Calculated properties

## 2H-WS2 (P63/mmc), Cl on S's site next to O on S's site
DFT (r2SCAN) results
energy of the lowest-lying structure found with net charge +1 and pair distance 4.44 Å, referenced to the closest pair: 0.14 eV
energy of the lowest-lying structure found with net charge +1 and pair distance 4.74 Å, referenced to the closest pair: 0.06 eV

## polar orthorhombic zirconium(IV) oxide, Au incorporated on the Zr sublattice
r2SCAN with HSE06 band edges results
trap level Et − Ev (2−/3−): 3.36 eV
trap depth Ec − Et (2−/3−): 2.14 eV

## Co4Pt5 (I4/mmm), (100) surface, ending in Co2Pt over Co2Pt
DFT (r2SCAN) results
WF: 4.45 eV

## hexagonal diyttrium dioxide sulfide (#164), vacant S site
r2SCAN with HSE06 band edges results
remark: further charges may be stable
trap level Et − Ev (2+/1+): 2.08 eV
trap depth Ec − Et (2+/1+): 2.05 eV
trap level Et − Ev (1+/0): 2.98 eV
trap depth Ec − Et (1+/0): 1.16 eV

## F₆InY (#225), Sn incorporated on the In sublattice
hybrid DFT (HSE06) results
trap level Et − Ev (1+/1−): 6.19 eV
trap depth Ec − Et (1+/1−): 2.11 eV

## BaLaSi₂ (#63), (010) slab, terminated by Ba over 2 Si
DFT (r2SCAN) results
Ba surface-atom displacement along the outward normal, referenced to the slab center: -0.20 Å

## AgCuSnTe₄Zn (#82), (001) slab, terminated by 2 Te over ZnSn
r2SCAN+rVV10 results
WF: 4.83 eV

## B₆Mg₄O₁₃ (#217), (110) slab, terminated by half a layer of B over 2 O
DFT (r2SCAN) results
computed surface band gap: 5.18 eV

## C (Fd-3m), Sn on C's site next to Sn on C's site
hybrid DFT (HSE06) results
remark: Sn_C–Sn_C(-2) may not be converged
Eb ((Sn_C-Sn_C) (q = -2) from Sn_C (q = 0) + Sn_C (q = 0) + 2 e⁻, energy cost of separating the pair): -3.04 eV

## 2H-aluminium nitride, Zr incorporated on the Al sublattice paired with C incorporated on the N sublattice
hybrid DFT (HSE06) results
Eb ((C_N-Zr_Al) (q = +3) from C_N (q = +1) + Zr_Al (q = +1) + h⁺, energy cost of separating the pair): -0.23 eV
Eb ((C_N-Zr_Al) (q = +1) from C_N (q = 0) + Zr_Al (q = +1), energy cost of separating the pair): 0.41 eV
Eb ((C_N-Zr_Al) (q = 0) from C_N (q = -1) + Zr_Al (q = +1), energy cost of separating the pair): 0.96 eV
Eb ((C_N-Zr_Al) (q = -1) from C_N (q = -1) + Zr_Al (q = 0), energy cost of separating the pair): 0.05 eV

## PbZrO₃ (lead(II) zirconate) (#140), (001) slab, terminated by ZrO₂ over PbO, from the bulk band edges
DFT (r2SCAN) results
IP: 4.92 eV

## wurtzite gallium mononitride, interstitial F atom, in the growth that favours it most
r2SCAN with HSE06 band edges results
formation energy E_f of the defect with charge +1 for a Fermi level at the top of the valence band: 4.48 eV
formation energy E_f of the defect with charge -1 for a Fermi level at the top of the valence band: 5.63 eV